Crystal & Symmetry & System & Functional & Remark & Result \\
\hline
AuCu & P-3m1 & Cu-site Ag (AgCu), substitution level 1/18 & LDA & - & density of states within about 0.4 eV of the Fermi level 0.304 states/eV per atom \\
Sr3SiO5 & P4/ncc & Sr-site Ag (AgSr) (6-fold site), substitution level 1/12 & DD-RSH-CAM & - & theoretical widest gap near the Fermi level 3.260 eV; theoretical gap between filled and empty levels 3.223 eV; net spin moment of the cell 1 μB; largest spin moment on one atom 0.440 μB \\
rhombohedral BiAlO3 & R3c & Pd substituting for Al, 1 in 8 & HSE06 & - & lattice constant a 5.400 Å; lattice constant c 13.49 Å; mean distance from the doped site to its 6 nearest neighbours 2.062 Å; change in volume per atom 2.836 % \\
VIr2 & I41/amd & - & r2SCAN+D3(BJ)-ATM & - & density of states within about 0.4 eV of the Fermi level 0.703 states/eV per atom; spin polarisation near the Fermi level 29.00 %; largest spin moment on one atom 0.550 μB \\
ZrSn4S2Se8 & P1 & neutral missing Se atom (VSe) (site 5 of 8), 30-atom supercell, referenced to the pure elements & HSE06+D3(BJ) & doubtful: it includes the strain energy of another functional's geometry & defect formation energy 2.82 eV \\
LaZn3Si & I4mm & - & vdW-DF2 & - & theoretical band gap 0.00 eV \\
Ni2AlP & P21/c & (0 1 0) slab, d_slab = 13.6 Å & HISS & - & theoretical band gap 0.00 eV \\
ScNbRuRh & F-43m & (1 1 0) slab, d_slab = 13.4 Å & HSE06 & - & work function 4.38 eV \\